Calculated properties

transition-state theory on rev-vdW-DF2//r2SCAN+rVV10 gives the etch step (*O)(*Si)(*SiCl)SiCl + Cl2(g) → (*O)(*Si)SiCl2 + *SiCl2 (Cl2 breaking the Si-Si dimer bond; O inserted in one of its back bonds) on Cl-terminated Si(100)-(2×1) (one Cl per dimer atom) (periodic slab with a lateral area of 1.18 nm²) (remark: r2SCAN+rVV10 missed its lab check on barriers; a lower path may exist) a log10 of the reaction rate per free site in s⁻¹ from the gas phase at 1 Torr and 25 °C of -2.5, a log10 of the reaction rate per free site in s⁻¹ from the gas phase at 1 Torr and 250 °C of -0.4, a log10 of the reaction rate per free site in s⁻¹ from the gas phase at 1 Torr and 600 °C of 0.9, a log10 of the forward rate constant (s⁻¹) at 25 °C, starting from the adsorbed reactant of 4.3 and a log10 of the forward rate constant (s⁻¹) at 250 °C, starting from the adsorbed reactant of 7.6.